First-principles data

r2SCAN0 predicts that rhombohedral Cd3PbSeTe3 in R3m has a calculated band-gap energy of 2.23 eV.